| crystal | space group | case | functional | remark | result |
|---|---|---|---|---|---|
| quartz (silica) | P3221 | C_O-Cu_i pair, net spin 2 μB at charge +1 and 1 μB at charge 0 | r2SCAN + one-dimensional multiphonon theory with HSE06 coupling | the spin is unsure; one vibration describes it poorly; such values missed their lab check badly, and real capture can be far faster | direct NMP hole capture cross section, 300 K, charge state 0 2.2e-19 cm² |
| m-zirconia | - | C_O, on the O site with 3 Zr neighbours at a mean 2.09 Å, net spin 1 μB at charge +1 and 0 μB at charge 0, in a metastable form at charge 0 | r2SCAN + one-dimensional multiphonon theory with HSE06 coupling | one charge is never the lowest (negative U); other routes probably dominate; depends on where the coupling is taken; such values missed their lab check badly, and real capture can be far faster | direct nonradiative multiphonon electron capture cross section at T = 300 K, initial charge state +1 2.8e-16 cm² |
| rutile SnO2 | P42/mnm | vacancy of O, net spin 1 μB at charge +1 and 0 μB at charge 0 | DD-r2SCAN + one-dimensional multiphonon theory with HSE06 coupling | from an extrapolated curve; near or past the s-wave limit, so it only shows fast capture; such values missed their lab check badly, and real capture can be far faster | direct nonradiative multiphonon electron capture cross section at T = 300 K, initial charge state +1 3.5e-12 cm² |
| ZnTe (zinc telluride) | F-43m | Sn_Zn, net spin 0 μB at charge +2 and 1 μB at charge +1 | DD-r2SCAN + one-dimensional multiphonon theory with HSE06 coupling | other routes probably dominate; depends on where the coupling is taken; such values missed their lab check badly, and real capture can be far faster | direct NMP hole capture cross section, 300 K, charge state +1 9.8e-22 cm² |
| rutile germanium dioxide | P42/mnm | Cr_Ge, net spin 1 μB at charge +1 and 2 μB at charge 0 | HSE06 + one-dimensional multiphonon theory | other routes probably dominate; depends on where the coupling is taken; such values missed their lab check badly, and real capture can be far faster | direct NMP hole capture cross section, 300 K, charge state 0 1.7e-19 cm²; direct NMP hole capture cross section, 150 K, charge state 0 1.7e-19 cm²; direct NMP hole capture cross section, 450 K, charge state 0 2.1e-19 cm²; direct multiphonon hole capture coefficient at 300 K for the defect in charge state 0 1.7e-12 cm³/s; thermal activation energy of σp near 300 K, hole capture by the defect in charge state 0 0.01 eV |
| wurtzite AlN | P63mc | Zn on Al's site next to a vacancy of N, net spin 1 μB at charge +1 and 0 μB at charge 0 | HSE06 + one-dimensional multiphonon theory | depends on where the coupling is taken; such values missed their lab check badly, and real capture can be far faster | direct NMP hole capture cross section, 300 K, charge state 0 3.6e-16 cm²; direct NMP hole capture cross section, 150 K, charge state 0 3.9e-16 cm²; direct NMP hole capture cross section, 450 K, charge state 0 3.7e-16 cm²; direct multiphonon hole capture coefficient at 300 K for the defect in charge state 0 3.3e-09 cm³/s; thermal activation energy of σp near 300 K, hole capture by the defect in charge state 0 0.00 eV |
| hafnon (hafnium silicate) | - | Si_Hf, net spin 2 μB at charge +2 and 1 μB at charge +1 | HISS + one-dimensional multiphonon theory with HSE06 coupling | the same atoms are lower as another defect; such values missed their lab check badly, and real capture can be far faster | direct NMP hole capture cross section, 300 K, charge state +1 1.8e-20 cm² |
| InGaZnO4 (IGZO) | P2/m | Sn_Ga-V_Ga pair, with its cations ordered, net spin 1 μB at charge -1 and 0 μB at charge -2 | r2SCAN + one-dimensional multiphonon theory with HSE06 coupling | one charge is never the lowest (negative U); such values missed their lab check badly, and real capture can be far faster | direct nonradiative multiphonon electron capture cross section at T = 300 K, initial charge state -1 4.3e-20 cm² |
| A-lanthanum oxide | - | Cr_La, net spin 2 μB at charge +1 and 3 μB at charge 0 | DD-r2SCAN + one-dimensional multiphonon theory with HSE06 coupling | from an extrapolated curve; other routes probably dominate; such values missed their lab check badly, and real capture can be far faster | direct nonradiative multiphonon electron capture cross section at T = 300 K, initial charge state +1 5.2e-17 cm² |
| C-type yttrium oxide | - | V_Y, on the Y site with 6 O neighbours at a mean 2.28 Å, net spin 3 μB at charge +2 and 2 μB at charge +1 | HSE06 + one-dimensional multiphonon theory | the spin is unsure; the carrier changes its orbital on the way; the host also self-traps holes; from an extrapolated curve; such values missed their lab check badly, and real capture can be far faster | direct NMP hole capture cross section, 300 K, charge state +1 2.5e-19 cm²; direct NMP hole capture cross section, 150 K, charge state +1 1.3e-20 cm²; direct NMP hole capture cross section, 450 K, charge state +1 1e-18 cm²; direct multiphonon hole capture coefficient at 300 K for the defect in charge state +1 1.7e-12 cm³/s; thermal activation energy of σp near 300 K, hole capture by the defect in charge state +1 0.10 eV |
| beta-Si3N4 | P63/m | Mg on Si's site next to Si on N's site, on the N site with 3 Si neighbours at a mean 1.74 Å, net spin 0 μB at charge -1 and 1 μB at charge -2, in a metastable form at charge -1 | HSE06 + one-dimensional multiphonon theory | from an extrapolated curve; depends on where the coupling is taken; such values missed their lab check badly, and real capture can be far faster | direct nonradiative multiphonon electron capture cross section at T = 300 K, initial charge state -1 2.2e-18 cm²; direct nonradiative multiphonon electron capture cross section at T = 150 K, initial charge state -1 3e-19 cm²; direct nonradiative multiphonon electron capture cross section at T = 450 K, initial charge state -1 5.5e-18 cm²; direct multiphonon rate coefficient for electron capture at T = 300 K into the defect with initial charge q = -1 3e-11 cm³/s; activation energy of the electron capture cross-section near 300 K, charge state -1 0.06 eV |
| β-Ga2O3 | C2/m | P on O's site, on the O site with 4 Ga neighbours at a mean 2.01 Å, and after taking an electron on the O site with 3 Ga neighbours at a mean 1.87 Å, net spin 0 μB at charge +7 and 1 μB at charge +6 | r2SCAN + one-dimensional multiphonon theory with HSE06 coupling | it has rearranged away from the named sites; the same atoms are lower as another defect; one charge is never the lowest (negative U); an unsure charge correction; one vibration describes it poorly; from an extrapolated curve; near or past the s-wave limit, so it only shows fast capture; such values missed their lab check badly, and real capture can be far faster | direct nonradiative multiphonon electron capture cross section at T = 300 K, initial charge state +7 1.3e-11 cm² |
| zincblende zinc sulfide | - | S_Zn, net spin 0 μB at charge 0 and 1 μB at charge -1 | DD-r2SCAN + one-dimensional multiphonon theory with HSE06 coupling | a lower electronic state was found; the carrier changes its orbital on the way; one vibration describes it poorly; from an extrapolated curve; such values missed their lab check badly, and real capture can be far faster | direct nonradiative multiphonon electron capture cross section at T = 300 K, initial charge state 0 2.5e-16 cm² |
| MgO | Fm-3m | Mn on Mg's site, net spin 4 μB at charge +1 and 5 μB at charge 0 | DD-r2SCAN + one-dimensional multiphonon theory with HSE06 coupling | from an extrapolated curve; other routes probably dominate; such values missed their lab check badly, and real capture can be far faster | direct NMP hole capture cross section, 300 K, charge state 0 1.8e-23 cm² |
| corundum (alumina) | - | Hg_Al, net spin 1 μB at charge 0 and 0 μB at charge -1 | HISS + one-dimensional multiphonon theory with HSE06 coupling | from an extrapolated curve; other routes probably dominate; such values missed their lab check badly, and real capture can be far faster | direct NMP hole capture cross section, 300 K, charge state -1 4.5e-19 cm² |
| rutile titanium dioxide | - | Y_Ti, net spin 1 μB at charge 0 and 0 μB at charge -1 | HISS + one-dimensional multiphonon theory with HSE06 coupling | depends on the cell's size; the host also self-traps holes; from an extrapolated curve; other routes probably dominate; such values missed their lab check badly, and real capture can be far faster | direct NMP hole capture cross section, 300 K, charge state -1 8.1e-15 cm² |
| sinoite (disilicon dinitride oxide) | - | P_Si, net spin 1 μB at charge -2 and 0 μB at charge -3, in a metastable form at charge -2 | HISS + one-dimensional multiphonon theory with HSE06 coupling | it has rearranged away from the named sites; one charge is never the lowest (negative U); other routes probably dominate; the repulsion is overstated; such values missed their lab check badly, and real capture can be far faster | direct nonradiative multiphonon electron capture cross section at T = 300 K, initial charge state -2 4.9e-23 cm² |
| 4H-silicon carbide | - | C_i-O_i pair, net spin 0 μB at charge 0 and 1 μB at charge -1, in a metastable form at charge 0 | HSE06 + one-dimensional multiphonon theory | such values missed their lab check badly, and real capture can be far faster | direct nonradiative multiphonon electron capture cross section at T = 300 K, initial charge state 0 1.5e-17 cm²; direct nonradiative multiphonon electron capture cross section at T = 150 K, initial charge state 0 1.6e-17 cm²; direct nonradiative multiphonon electron capture cross section at T = 450 K, initial charge state 0 1.9e-17 cm²; direct multiphonon rate coefficient for electron capture at T = 300 K into the defect with initial charge q = 0 2.9e-10 cm³/s; activation energy of the electron capture cross-section near 300 K, charge state 0 0.01 eV |
| cubic scandium oxide | Ia-3 | N_O, net spin 2 μB at charge +3 and 1 μB at charge +2 | DD-r2SCAN + one-dimensional multiphonon theory with HSE06 coupling | one charge is never the lowest (negative U); from an extrapolated curve; the repulsion is overstated; such values missed their lab check badly, and real capture can be far faster | direct NMP hole capture cross section, 300 K, charge state +2 4.4e-20 cm² |
| wurtzite GaN | P63mc | As on N's site next to a vacancy of N, net spin 1 μB at charge 0 and 0 μB at charge -1 | HSE06 + one-dimensional multiphonon theory | such values missed their lab check badly, and real capture can be far faster | direct nonradiative multiphonon electron capture cross section at T = 300 K, initial charge state 0 4.8e-16 cm²; direct nonradiative multiphonon electron capture cross section at T = 150 K, initial charge state 0 6e-16 cm²; direct nonradiative multiphonon electron capture cross section at T = 450 K, initial charge state 0 4e-16 cm²; direct multiphonon rate coefficient for electron capture at T = 300 K into the defect with initial charge q = 0 1.2e-08 cm³/s; activation energy of the electron capture cross-section near 300 K, charge state 0 -0.01 eV |
| c-silicon | - | N_Si-Ni_i pair, net spin 1 μB at charge 0 and 0 μB at charge -1 | HISS + one-dimensional multiphonon theory with HSE06 coupling | other routes probably dominate; such values missed their lab check badly, and real capture can be far faster | direct nonradiative multiphonon electron capture cross section at T = 300 K, initial charge state 0 2.9e-23 cm² |
| HfZrO4 (HZO) | Pc | Sc_Hf-V_O pair, on the O site with 2 Hf + 1 Zr neighbours at a mean 2.11 Å, net spin 1 μB at charge -2 and 0 μB at charge -3, in a metastable form at charge -2 | DD-r2SCAN + one-dimensional multiphonon theory with HSE06 coupling | the pair isn't bound at some charges; depends on where the coupling is taken; such values missed their lab check badly, and real capture can be far faster | direct nonradiative multiphonon electron capture cross section at T = 300 K, initial charge state -2 1.1e-16 cm² |
| bixbyite indium oxide | - | Mo_In-V_In pair, on the In site with 6 O neighbours at a mean 2.19 Å and the In site with 6 O neighbours at a mean 2.19 Å, net spin 1 μB at charge +3 and 0 μB at charge +2 | r2SCAN + one-dimensional multiphonon theory with HSE06 coupling | one charge is never the lowest (negative U); a lower electronic state was found; other routes probably dominate; such values missed their lab check badly, and real capture can be far faster | direct nonradiative multiphonon electron capture cross section at T = 300 K, initial charge state +3 4.1e-15 cm² |
| cubic gallium arsenide | - | O_As-H_i pair, net spin 0 μB at charge +2 and 1 μB at charge +1 | HISS + one-dimensional multiphonon theory with HSE06 coupling | one charge is never the lowest (negative U); one vibration describes it poorly; such values missed their lab check badly, and real capture can be far faster | direct NMP hole capture cross section, 300 K, charge state +1 8.5e-16 cm² |